Simulation summary

amorphous In-Zn oxide (In:Zn = 1:2), In atom (bonded to 6 O at 2.11 to 2.27 Å) (the lower in coupling of 2 such), defect-free, quenched sample 3 | LAK on r2SCAN geometries (remark: such values missed their lab check, which had only other elements; a learned potential made the glass; the sign means little, as η is near 1) | quadrupole coupling C_Q of ¹¹⁵In: 60 MHz
a-TiSi2O6, one CH4 molecule, at one cell's bottleneck, in a ring of 2 Ti, 5 Si and 7 O atoms, centred 1.8 Å from the nearest atom of the undisturbed glass, closest contact H to O 1.99 Å | transition-state theory on r2SCAN+rVV10 (remark: not checked against measurements; a learned potential made the glass; bonds of the glass change; a lower path may be missing; uncertain by an order of magnitude or more; a real film may be far more permeable) | log10 of the permeability in mol/(m s Pa) (that cell's, dilute gas, 25 °C): -40.9 | log10 of the permeability in mol/(m s Pa) (that cell's, dilute gas, 200 °C): -31.4 | log10 of the permeability in mol/(m s Pa) (that cell's, dilute gas, 400 °C): -26.5 | log10 of the permeability in mol/(m s Pa) (that cell's, dilute gas, 900 °C): -21.4